Computed values

Calculations on ordered Sn0.5Ge0.5Te in Imma with PET-OMAD-S (machine-learned potential) yield an energy difference ΔE with respect to the R-3m ordered configuration of 11.04 meV per atom.

Calculations on CPb2O6 in C2 with MACE-MPA-0+D3(BJ) (machine-learned potential) yield a softest optical mode frequency at q = 0 (negative if unstable) of 54.71 cm⁻¹.

Calculations on a sheet of InGaSe3 (+1% uniaxial strain in its plane, at right angles to a shortest lattice vector) with PBEsol (remark: doubtful) yield a conduction band minimum below the vacuum level of 5.7 eV.

With rev-vdW-DF2, we obtain for FeCl2 in C2/m (+3% biaxial strain in the (001) plane, other dimensions held) (remark: not the ground state; doubtful) a density of states N(E) averaged over approximately E_F ± 0.4 eV of 0.954 states/eV per atom.

With MACE-MPA-0+D3(BJ) (machine-learned potential), we obtain for WMoS2Se2 in Pm (-1.5% biaxial strain in the (001) plane) a cell volume per atom of 19 Å^3/atom.

Calculations on Ag3Cu3N2 in P-4m2 (+1.5% uniaxial strain along [110]) with PET-OMat-S (machine-learned potential) yield an E_strained − E_unstrained of 0.485 meV per atom and a σ_uniaxial (tensile > 0) of 0.615 GPa.

Calculations on MgZnGe2O6 in R3 (-2.4% uniaxial strain along [11-20]) with LDA yield an electron effective mass m* of 0.28 mₑ.

Calculations on TaSi3C4 in Pm (at 3 GPa) with PBEsol yield a cell volume per atom of 12 Å^3/atom.